Calculated properties

With RPBE ΔSCF on r2SCAN+rVV10 geometries, we obtain for a surface Ir atom (bonded to 9 Ir, and to N of the adsorbate; 1.2 Å below the adsorbate-free surface's top heavy atom) beside intact adsorbed MeNH2 on 0.25 ML O(fcc)/Ir(111)-(2×2) (coverage 0.98 per nm²) (remark: its lab check passed, but had no case like this) an Ir 4f7/2 core-level binding energy (CLBE, Fermi-level reference, aligned to one measured peak) of 60.54 eV and an Ir 4f7/2 BE shift from the substrate signal of -0.27 eV.